## Bi₃AsSeSTe₄, 2D sheet, using the Bi₃SbSeSTe₄ cell parameters
PBE0@PBE results
remark: doubtful
electron affinity: 4.12 eV

## 4H-SiC (space group P63mc), +1.5% biaxial strain in the (0001) plane
DFT-r2SCAN results
theoretical band gap: 2.61 eV
observed: unstrained SiC (4H, P63mc): band gap 3.3 eV (approximate)

## cubic CsKTe (space group F4̄3m, cubic)
DFT (LDA) results
remark: doubtful
hole mass (harmonic mean over directions): 1.743 m_e

## trigonal ordered ZnS₀.₅Se₀.₅ (space group P3m1, trigonal)
HSE06@PBE results
theoretical band gap: 2.63 eV